Simulation summary

trigonal RbInSbH in P3m1, #156; SevenNet-0+D3(BJ) (machine-learned potential) (remark: without LO-TO splitting); highest zone-center phonon 1150 cm⁻¹
orthorhombic V<sub>3</sub>CN<sub>2</sub> in Ima2, #46; SevenNet-0 (machine-learned potential) (remark: without LO-TO splitting); highest zone-center phonon 723 cm⁻¹